Calculated properties

r2SCAN+rVV10 with HSE06 band edges predicts that tetragonal silver gallium sulfide (101) on a cubic zinc selenide (110) substrate has a valence band offset of AgGaS₂ with respect to ZnSe of -0.205 eV and a conduction band offset of AgGaS₂ with respect to ZnSe of -0.275 eV. r2SCAN+rVV10 gives orthorhombic potassium peroxide (111) with a rhombohedral alumina(0001) overlayer a work per unit area to separate the interface into two free surfaces of 1.97 J/m2, a shortest film–substrate distance of 1.87 Å and a dipole potential step across the interface of 4.09 eV. r2SCAN+rVV10 with HSE06 band edges gives P-4m2 InGaP2(100) [zincblende (110)] on Fd-3m Lu2Sn2O7(110) a valence band offset of InGaP₂ with respect to Lu₂Sn₂O₇ of 2.46 eV and a conduction band offset of InGaP₂ with respect to Lu₂Sn₂O₇ of -0.212 eV. r2SCAN+rVV10 with HSE06 band edges gives titanium disilicide (010) (Cmcm) on tetragonal hafnium oxide (001) (remark: this method failed a lab check: a barrier's change between two metals on one substrate) an electron Schottky barrier of 1.10 eV and a hole Schottky barrier of 5.20 eV. r2SCAN+rVV10 predicts that Cmce BaB2Se6(001) on Pnma La2TiO5(001) has a work per unit area to separate the interface into two free surfaces of 0.448 J/m2, a shortest film–substrate distance of 2.53 Å and a dipole potential step across the interface of 0.945 eV. HSE06 with spin–orbit coupling predicts that the In₀.₃₇₅Ga₀.₆₂₅As₀.₈₁₂₅Sb₀.₁₈₇₅/Al₀.₇₅Ga₀.₂₅As₀.₃₁₂₅Sb₀.₆₈₇₅ heterojunction, strained to InP (001) has a conduction band offset of Al₀.₇₅Ga₀.₂₅As₀.₃₁₂₅Sb₀.₆₈₇₅ with respect to In₀.₃₇₅Ga₀.₆₂₅As₀.₈₁₂₅Sb₀.₁₈₇₅ of 0.866 eV, a valence band offset of In₀.₃₇₅Ga₀.₆₂₅As₀.₈₁₂₅Sb₀.₁₈₇₅ with respect to Al₀.₇₅Ga₀.₂₅As₀.₃₁₂₅Sb₀.₆₈₇₅ of -0.0789 eV, a calculated band gap of In₀.₃₇₅Ga₀.₆₂₅As₀.₈₁₂₅Sb₀.₁₈₇₅ of 0.505 eV and a calculated band gap of Al₀.₇₅Ga₀.₂₅As₀.₃₁₂₅Sb₀.₆₈₇₅ of 1.29 eV. r2SCAN+rVV10 with HSE06 band edges gives 1L-hafnium nitride chloride/1L-magnesium thioaluminate a conduction band offset of HfNCl with respect to MgAl₂S₄ of -1.19 eV. r2SCAN+rVV10 with HSE06 band edges predicts that tetragonal nickel fluoride (101) on an orthorhombic Te₂SO₇(110) substrate, coincidence cell 2 has a valence band offset of NiF₂ with respect to Te₂SO₇ of -0.0211 eV and a conduction band offset of NiF₂ with respect to Te₂SO₇ of 1.14 eV. r2SCAN+rVV10 predicts that 1L-MoSSe (S side down)/ruthenium dioxide (110) has a work per unit area to rigidly separate the interface of 0.414 J/m2, an out-of-plane spacing between the 2D layer and the electrode of 2.34 Å, a work function Φ of the contact of 5.46 eV and a ΔE_vac on adding the sheet of -0.758 eV. r2SCAN+rVV10 with HSE06 band edges gives cubic strontium fluoride (111) on a tetragonal InPS₄(100) substrate a valence band offset of SrF₂ with respect to InPS₄ of -2.06 eV and a conduction band offset of SrF₂ with respect to InPS₄ of 3.54 eV. r²SCAN predicts that LaBN₂ (R-3c) has a heat of formation of -1.55 eV atom⁻¹. r2SCAN+rVV10 with HSE06 band edges gives I41md NbP(101) on Im-3 CoSb3(110) (remark: this method failed a lab check: a barrier's change between two metals on one substrate) an electron Schottky barrier of 0.568 eV and a hole Schottky barrier of 0.226 eV. r2SCAN with HSE06 band edges predicts that silicon(100) with an iridium monosilicide overlayer has an electron Schottky barrier of 0.646 eV and a hole Schottky barrier of 0.473 eV. When IrSi on Si is measured, the Schottky barrier for electrons is 0.95 eV ((100) face, n-type Si, polycrystalline metal, I-V) and the Schottky barrier for holes is 0.13 eV (p-type). r²SCAN gives Ni2Ge on CdSe(0001) a specific interface energy γi of 1.13 J/m2. r2SCAN+rVV10 gives Hf₂ReAl (Fm-3m) (partner: sapphire(0001)) a r2SCAN+rVV10 work of adhesion Wad with α-Al₂O₃(0001) of 3.67 J/m2 and a W_adh/(2γ_film) on a sapphire(0001) substrate calculated with r²SCAN+rVV10 of 0.73. r²SCAN predicts that cadmium sulfide (0001) with a lead overlayer has a specific interface energy γi of 0.216 J/m2. r2SCAN+rVV10 predicts that the interface between ruthenium aluminide (110) and rock salt-type titanium nitride (110) has a reversible work per unit area to separate the interface into two free surfaces of 3.64 J/m2, an adhesion energy Wad (capped at twice the metal's surface energy) of 3.64 J/m2, an equilibrium contact angle of 69.8 degrees and a vertical distance across the interface of 2.15 Å. r2SCAN+rVV10 gives zinc-blende zinc telluride (110) with a tetragonal chromium dioxide (110) overlayer (remark: this method failed a lab check: work of separation) a work per unit area to separate the interface into two free surfaces of 0.950 J/m2. HSE06 with spin–orbit coupling gives the In₀.₅₆₂₅Ga₀.₄₃₇₅As₀.₀₆₂₅Sb₀.₉₃₇₅/In₀.₃₁₂₅Al₀.₃₇₅Ga₀.₃₁₂₅Sb heterojunction, strained to In₀.₁₂₅Al₀.₈₇₅Sb (001) a conduction band offset of In₀.₃₁₂₅Al₀.₃₇₅Ga₀.₃₁₂₅Sb with respect to In₀.₅₆₂₅Ga₀.₄₃₇₅As₀.₀₆₂₅Sb₀.₉₃₇₅ of 0.487 eV, a valence band offset of In₀.₅₆₂₅Ga₀.₄₃₇₅As₀.₀₆₂₅Sb₀.₉₃₇₅ with respect to In₀.₃₁₂₅Al₀.₃₇₅Ga₀.₃₁₂₅Sb of 0.195 eV, a calculated band gap of In₀.₅₆₂₅Ga₀.₄₃₇₅As₀.₀₆₂₅Sb₀.₉₃₇₅ of 0.190 eV and a calculated band gap of In₀.₃₁₂₅Al₀.₃₇₅Ga₀.₃₁₂₅Sb of 0.872 eV. r2SCAN+rVV10 predicts that trigonal Mg₃Nb₆O₁₁(11-20) with a cubic Nb₃Pt(110) overlayer has a shortest film–substrate distance of 2.04 Å and a dipole potential step across the interface of 0.739 eV. r2SCAN+rVV10 gives Fm-3m TaC(100) on P6/mmm HfB2(0001) a work per unit area to separate the interface into two free surfaces of 3.93 J/m2, a shortest film–substrate distance of 2.31 Å and a CPD of -1.15 eV. r2SCAN+rVV10 with HSE06 band edges predicts that Fm-3m BaF2(110) on C2/m SrBi2O4(100) has a valence band offset of BaF₂ with respect to SrBi₂O₄ of -3.13 eV and a conduction band offset of BaF₂ with respect to SrBi₂O₄ of 2.17 eV. r2SCAN+rVV10 gives V(110) on La2SiO5(100) (X1 oxyorthosilicate structure) a vertical distance across the interface of 1.57 Å. HSE06 with spin–orbit coupling gives the GaAsSb (Sb fraction 0.3125)/InAlAs (In fraction 0.0625) heterojunction, strained to In₀.₀₃₅Al₀.₉₆₅As (001) a conduction band offset of In₀.₀₆₂₅Al₀.₉₃₇₅As with respect to GaAs₀.₆₈₇₅Sb₀.₃₁₂₅ of 0.104 eV, a valence band offset of GaAs₀.₆₈₇₅Sb₀.₃₁₂₅ with respect to In₀.₀₆₂₅Al₀.₉₃₇₅As of 0.974 eV, a calculated band gap of GaAs₀.₆₈₇₅Sb₀.₃₁₂₅ of 0.890 eV and a calculated band gap of In₀.₀₆₂₅Al₀.₉₃₇₅As of 1.97 eV. r2SCAN+rVV10 gives cubic zinc sulfide (110) with a tantalum nitride (10-11) (P-6m2) overlayer (remark: this method failed a lab check: work of separation) a work per unit area to separate the interface into two free surfaces of 2.58 J/m2. r2SCAN+rVV10 with HSE06 band edges predicts that fcc silver(111) on cubic cadmium fluoride (111) (remark: this method failed a lab check: a barrier's change between two metals on one substrate) has an electron Schottky barrier of 0.500 eV and a hole Schottky barrier of 4.72 eV. a dielectric-dependent hybrid with spin–orbit coupling gives K0.5Ag0.5TaO3/AgTaO3 on K0.5Ag0.5TaO3(001) a valence band offset of K₀.₅Ag₀.₅TaO₃ with respect to AgTaO₃ of -0.358 eV, a calculated band gap of K₀.₅Ag₀.₅TaO₃ of 3.58 eV and a calculated band gap of AgTaO₃ of 3.28 eV. r2SCAN+rVV10 gives tetragonal Ti₅Si₄(001) with a δ-NbN(100) overlayer a work per unit area to separate the interface into two free surfaces of 2.59 J/m2, a shortest film–substrate distance of 1.78 Å and a CPD of -0.995 eV. r2SCAN+rVV10 with HSE06 band edges predicts that cubic zirconium dodecaboride (110) on rock-salt magnesium oxide (100) (remark: this method failed a lab check: a barrier's change between two metals on one substrate) has an electron Schottky barrier of 2.00 eV and a hole Schottky barrier of 4.69 eV. r2SCAN+rVV10 predicts that P42/mnm MgF2(101) on Pnma GeSe(100), fit 2 has a work per unit area to separate the interface into two free surfaces of 0.279 J/m2, a shortest film–substrate distance of 2.80 Å and a dipole potential step across the interface of -0.346 eV. r2SCAN+rVV10 with HSE06 band edges predicts that 1L-SnS/vanadium(100) (remark: the sheet didn't stay whole; this method failed a lab check: a barrier's change between two contacts, against spectra) has an electron Schottky barrier of 0.766 eV and a hole Schottky barrier of 1.37 eV. HSE06 with spin–orbit coupling gives In0.125Ga0.875As0.6875Sb0.3125/Al0.9375Ga0.0625As on GaAs(001) a conduction band offset of Al₀.₉₃₇₅Ga₀.₀₆₂₅As with respect to In₀.₁₂₅Ga₀.₈₇₅As₀.₆₈₇₅Sb₀.₃₁₂₅ of 0.149 eV, a valence band offset of In₀.₁₂₅Ga₀.₈₇₅As₀.₆₈₇₅Sb₀.₃₁₂₅ with respect to Al₀.₉₃₇₅Ga₀.₀₆₂₅As of 1.07 eV, a calculated band gap of In₀.₁₂₅Ga₀.₈₇₅As₀.₆₈₇₅Sb₀.₃₁₂₅ of 0.745 eV and a calculated band gap of Al₀.₉₃₇₅Ga₀.₀₆₂₅As of 1.97 eV.